{"formula": "TiTa2W3", "sg": "P4/mmm", "xc": "PET-MAD-S 1.6 (machine-learned potential)", "lowest optical phonon frequency at Γ (imaginary shown as negative) [1/cm]": 67.67}
{"formula": "epsilon-SnCu3", "sg": "Pmmn", "xc": "optB86b-vdW", "remark": "doubtful: it includes the strain energy of another functional's geometry", "formation enthalpy [eV/atom]": -0.01, "measured": "formation enthalpy -32.8 kJ/mol (orthorhombic Cu3Ti type)"}
{"formula": "ZnMgO2", "sg": "P-3m1", "case": "at 5 GPa", "xc": "rigid-ion Morse (force field)", "volume [Å3/atom]": 9.0}
{"formula": "hexagonal HgO", "case": "+3% biaxial strain in the (11-20) plane", "xc": "HSE06+D3(BJ)", "remark": "without LO-TO splitting", "highest optical phonon frequency at Γ [1/cm]": 645}
{"formula": "La4O4TeS", "sg": "Cmmm", "case": "+1.6% biaxial strain in the (100) plane, other dimensions held", "xc": "MN15-L", "calculated smallest direct gap [eV]": 2.622}
{"formula": "alpha-Bi2O3", "case": "+0.8% biaxial strain in the (001) plane", "xc": "GW (G0W0@PBEsol)", "calculated smallest direct gap [eV]": 3.382, "measured": "unstrained Bi2O3 (β, tetragonal, P-421c): band gap 2.58 eV"}
{"formula": "Ga2AlAs3", "sg": "F222", "xc": "optB88-vdW", "calculated bandgap energy [eV]": 0.00}
{"formula": "Mg2AlGa3O8", "sg": "R-3m", "xc": "PET-MAD-S 1.6 (machine-learned potential)", "volume [Å3/atom]": 10.1}
{"formula": "RhYLiP", "sg": "F-43m", "xc": "DFT-HSE06", "calculated smallest direct gap [eV]": 1.176}
{"formula": "RbKZnSn", "sg": "P21/m", "case": "+2.4% biaxial strain in the (001) plane", "xc": "DFT-r2SCAN", "lowest optical phonon frequency at Γ (imaginary shown as negative) [1/cm]": 41.60}
{"formula": "Sc2SrBaTe6", "sg": "Cm", "xc": "DFT-PBEsol", "mean bond length at the Ba site for 7-fold coordination [Å]": 3.547, "mean bond length at the Sr site for 7-fold coordination [Å]": 3.479}
{"formula": "HfZr3Zn2", "sg": "P4mm", "xc": "PET-OMat-S (machine-learned potential)", "remark": "without LO-TO splitting", "highest optical phonon frequency at Γ [1/cm]": 187}